First-principles data

crystal; space group; theory; atomic volume [A^3/atom]
CaCoO2 (calcium cobalt oxide); #65; PET-OMat-S (machine-learned potential); 12.4